Computed values

α-cristobalite SiO2 (101) with silanol number α_OH = 4.9 nm⁻² (single silanols), N atom (in a molecule with no bond to the surface; bonded to 2 C and Si; accepting an H bond from O; one of 2 alike) of intact adsorbed SiH2(NMe2)2, coverage 0.61 per nm² / r2SCAN+rVV10 / length of the N–C bond: 1.46 Å / length of the N–Si bond: 1.74 Å / H-bond distance as acceptor, measured to the H on the donor O: 1.85 Å / height above the topmost non-hydrogen atom of the adsorbate-free surface: 1.9 Å